MnFeTe2 (space group P-3m1), (11-20) surface, 6.2 Å film | DFT (PBE) | mean NN distance 2.578 Å | z_max − z_min of the slab's atomic positions 4.371 Å | shortest interatomic distance 2.488 Å
GaAlAsSb (space group R3m) | DFT (PBE) | E_form -0.27 eV/atom
ordered Hf0.75Zr0.25O2 (space group Amm2, orthorhombic), neutral vacancy on the oxygen sublattice (site 4 of 6), 24-atom cell, from the pure elements | DFT (PBEsol) | defect formation energy 6.16 eV
PtCo2Si6 (space group Immm, orthorhombic) | DFT (PBE) | E_form -0.46 eV/atom